DFT results

| crystal | method | remark | standard deviation over sites of the reaction energy of filling the O vacancy (from ½Cl2, charge 0 when empty and +1 when filled, Fermi level at the conduction band minimum) [eV] |
|---|---|---|---|
| Cl-for-O substitution in amorphous Ga-Zn oxide with 5 Ga to every 1 Zn | DD-PBE0 | a learned potential made the glass; not checked against measurements | 0.68 |